Computed values

[LDA] Mo2SnP (space group Pmn2_1): calculated band gap = 0.00 eV
[HSE06] RuPdAl2 (space group P4/mmm): calculated band gap = 0.00 eV
[PBEsol] KBr2 (space group C2/m), +4.5% biaxial strain in the (100) plane, other dimensions held: calculated band gap = 2.13 eV
[HSE06] BaSrInGaAl2 (space group Imm2): calculated band gap = 0.00 eV